DFT results

Formula, Symmetry, Method, Result
Sr2FeMoSe6, "Fm-3m, cubic", LDA (VWN), net magnetic moment μ 0.4 μ_B/atom
Sn3Si7, "Cm, monoclinic", r2SCAN, calculated min. direct gap 0.680 eV